formula	space group	method	lowest Γ-point phonon frequency excluding acoustic modes (imaginary reported as negative) [cm^-1]
Ba6SiGeO2	P4/mmm	PBEsol	14.67